Calculated properties

DFT-LDA gives Si2GeSn in P-4m2 (+2.4% biaxial strain in the (001) plane, other dimensions held) an E_strain of 12.95 meV/atom and a direction-averaged in-plane stress σip (positive for tension) of 3.578 GPa.
DFT (PBE) gives Zr3TiO8 in I-42m (-1% equibiaxial strain in (001)) an E_strain of 3.385 meV/atom and a direction-averaged in-plane stress σip (positive for tension) of -4.863 GPa.
PBE+D3(BJ) predicts that hexagonal GaP (+3% equibiaxial strain in (11-20)) has an E_strain of 20.19 meV/atom and a direction-averaged in-plane stress σip (positive for tension) of 5.104 GPa.
rigid-ion Morse (force field) gives cassiterite (SnO2) (-1% equibiaxial strain in (001)) an E_strain of 3.069 meV/atom and a direction-averaged in-plane stress σip (positive for tension) of -4.185 GPa.
PET-OMat-S (machine-learned potential) gives Zr2GeSiS2 in P-4m2 (-1.6% equibiaxial strain in (001)) an E_strain of 7.328 meV/atom and a direction-averaged in-plane stress σip (positive for tension) of -4.304 GPa.
PET-MAD-S 1.6 (machine-learned potential) predicts that CoNi3Si8 in Cmmm (uniaxially strained by +4.5% along [010], zero transverse strain) has an E_strain of 16.72 meV/atom and a tension-positive uniaxial stress of 8.589 GPa.
r2SCAN+D3(BJ) predicts that ZrS3 in P2_1/m (+1% equibiaxial strain in (001)) has an E_strain of 1.900 meV/atom and a direction-averaged in-plane stress σip (positive for tension) of 1.433 GPa.
DFT (PBE) gives ZnSiN2 in P3m1 (uniaxial [0001] strain of -0.5%) an E_strain of 0.287 meV/atom and a tension-positive uniaxial stress of -1.733 GPa.
DFT (PBEsol) gives ScInAl2N4 in I-4 (-1% equibiaxial strain in (001)) an E_strain of 1.417 meV/atom and a direction-averaged in-plane stress σip (positive for tension) of -1.783 GPa.
PET-OMat-S+D3(BJ) (machine-learned potential) gives In4GaP5 in Cm (+1.5% biaxial strain in the (010) plane) an E_strain of 4.717 meV/atom and a direction-averaged in-plane stress σip (positive for tension) of 2.001 GPa.
rev-vdW-DF2 gives a 2D slab of SnSSe (in-plane strain: +2.4%, biaxial) an E_strain of 11.28 meV/atom and an avg. in-plane σ2D (tension > 0) of 1.703 N/m.
DFT (PBEsol) gives wurtzite MgTe in P63mc (+4.5% biaxial strain in the (10-10) plane) an E_strain of 21.05 meV/atom and a direction-averaged in-plane stress σip (positive for tension) of 2.256 GPa.
r2SCAN meta-GGA gives LiGaMo2O8 in P-1 (-1.2% equibiaxial strain in (010)) an E_strain of 1.360 meV/atom and a direction-averaged in-plane stress σip (positive for tension) of -1.264 GPa.
PET-OMAD-S (machine-learned potential) predicts that RuW2NbO8 in Cmmm (uniaxial [001] strain of +3%) has an E_strain of 7.631 meV/atom and a tension-positive uniaxial stress of 7.012 GPa.
DFT (PBE) predicts that 3C-SiC in F-43m (-3% biaxial strain in the (001) plane, other dimensions held) has an E_strain of 32.04 meV/atom and a direction-averaged in-plane stress σip (positive for tension) of -17.31 GPa.
DFT (PBE) gives wurtzite ZnS in P63mc (-1.5% biaxial strain in the (0001) plane, other dimensions held) an E_strain of 5.299 meV/atom and a direction-averaged in-plane stress σip (positive for tension) of -2.659 GPa.
GFN1-xTB (tight binding) predicts that GeSi3 in P-4m2 (+3% biaxial strain in the (100) plane) has an E_strain of 19.26 meV/atom and a direction-averaged in-plane stress σip (positive for tension) of 4.324 GPa.
DFT (PBE) gives In2Al5As5Sb2 in R3m (+2% equibiaxial strain in (0001)) an E_strain of 7.778 meV/atom and a direction-averaged in-plane stress σip (positive for tension) of 2.243 GPa.
SevenNet-l3i5 (machine-learned potential) gives Eu2PtAu in Fm-3m (+2.4% (001) biaxial strain, out-of-plane dimension fixed) an E_strain of 10.99 meV/atom and a direction-averaged in-plane stress σip (positive for tension) of 2.791 GPa.
DFT (PBEsol) gives MgZn2O3 in Cmc2_1 (-1.5% equibiaxial strain in (001)) an E_strain of 3.667 meV/atom and a direction-averaged in-plane stress σip (positive for tension) of -3.173 GPa.
DFT (PBEsol) gives Ga4PN3 in P-43m (+2% (111) biaxial strain, out-of-plane dimension fixed) an E_strain of 11.22 meV/atom and a direction-averaged in-plane stress σip (positive for tension) of 6.613 GPa.
DFT (PBEsol) gives AuPb4 in Ccce (strained +5.4% in shear between [100] and [001]) (remark: doubtful) an E_strain of 3.397 meV/atom.
DFT (PBEsol) predicts that Ba2TiSnO6 in P4/mmm (uniaxially strained by +2% along [001], zero transverse strain) has an E_strain of 4.166 meV/atom and a tension-positive uniaxial stress of 5.285 GPa.
MACE-MPA-0 (machine-learned potential) predicts that Nb2SiC in P4/mmm (-1% equibiaxial strain in (001)) has an E_strain of 4.769 meV/atom and a direction-averaged in-plane stress σip (positive for tension) of -5.625 GPa.
PET-OMAD-S (machine-learned potential) gives LaAgOS in P3m1 (uniaxial [1-100] strain of +3.6%) an E_strain of 3.661 meV/atom and a tension-positive uniaxial stress of 1.081 GPa.
PET-OMAD-S (machine-learned potential) gives trigonal Te in P3_121 (uniaxial [11-20] strain of -0.75%) an E_strain of 0.255 meV/atom and a tension-positive uniaxial stress of -0.320 GPa.
DFT-LDA predicts that Na2TaNbO6 in R3 (+2% equibiaxial strain in (0001)) has an E_strain of 8.967 meV/atom and a direction-averaged in-plane stress σip (positive for tension) of 5.948 GPa.
rVV10 gives CaSe2 in I4/mmm (uniaxially strained by +3% along [001], zero transverse strain) an E_strain of 2.519 meV/atom and a tension-positive uniaxial stress of 0.938 GPa.
PET-OMat-S (machine-learned potential) gives MgZnIn4O8 in F-43m (-2% biaxial strain in the (001) plane) an E_strain of 5.962 meV/atom and a direction-averaged in-plane stress σip (positive for tension) of -3.798 GPa.
PBE+D3(BJ) gives HfTiCl8 in P2 (uniaxial [001] strain of -1.5%) an E_strain of 0.262 meV/atom and a tension-positive uniaxial stress of -0.209 GPa.
DFT (PBE) predicts that WTeO6 in R-3 (+3% (0001) biaxial strain, out-of-plane dimension fixed) has an E_strain of 7.877 meV/atom and a direction-averaged in-plane stress σip (positive for tension) of 3.678 GPa.
PET-MAD-S 1.6 (machine-learned potential) predicts that NbW4MoC6 in P-6m2 (-3% (0001) biaxial strain, out-of-plane dimension fixed) has an E_strain of 43.78 meV/atom and a direction-averaged in-plane stress σip (positive for tension) of -22.79 GPa.